{"formula": "GaAs", "sg": "F-43m", "case": "in shear on (110) along [001], other stresses relaxed", "xc": "r2SCAN", "remark": "this method missed its lab check", "ideal shear strength (ISS) taken as the first peak in true stress [GPa]": 14.3, "ratio of ideal shear strength to shear modulus": 0.240}
{"formula": "aqueous Ge–O cleavage of Ge(OH)3-OH by the HF/H3O⁺ pair", "case": "explicit solvation by 3 extra waters, 1 molar etchant in preassociated form, associative channel", "xc": "PBE0-D3(BJ)/SMD//B3LYP-D4", "remark": "this method missed its lab check", "Gibbs free energy of the reactant complex relative to the separated reactants at 25 °C [kJ/mol]": 18.4, "activation free energy ΔG‡ from the isolated reactants to TS1 at 25 °C (H transfer with formation of the Ge-F bond) [kJ/mol]": 38.1, "ΔG of the first intermediate (adduct) vs. separated reactants at 25 °C [kJ/mol]": 30.0, "ΔG(separated reactants → adduct Int2) at 25 °C [kJ/mol]": 12.0, "G(INT3, adduct) − G(separated reactants) at 25 °C [kJ/mol]": 5.0, "free energy of the third transition state (Ge-O bond breaking) with respect to the isolated reactants at 25 °C [kJ/mol]": 19.4}
{"formula": "reaction Ru(C2H5)Cp(CO)2(g) + 19 O3(g) → Ru(s) + 7 CO2(g) + 2 CO(g) + 19 O2(g) + 5 H2O(g)", "xc": "optB88-vdW//rev-vdW-DF2", "remark": "this method missed its lab check, putting depositions too far uphill", "reaction energy (electronic) [eV]": -63.81, "ΔG at 200 °C with each gas at 1 bar [eV]": -72.52, "ΔG at 300 °C with each gas at 1 bar [eV]": -74.39, "ΔG at 400 °C with each gas at 1 bar [eV]": -76.21}
{"formula": "amorphous phase of HfSiO4", "case": "reaction Hf-O + H2O → Hf-OH + H-O of one molecule with one Hf-O bond, one bond chosen as representative, 2.07 Å long, coordination 6 O at the attacked Hf and 3 Hf at the leaving O, angles to the bond at that O 98° and 138°", "xc": "r2SCAN+rVV10", "remark": "barely checked against measurements; a learned potential made the glass; other bonds change too; probably about 0.2 eV too low, to judge by coupled cluster on molecules; the search is unsure in glasses with a metal; the attacked bond doesn't fully break", "energy of the activated complex relative to the free gas and the bare glass [eV]": 0.15}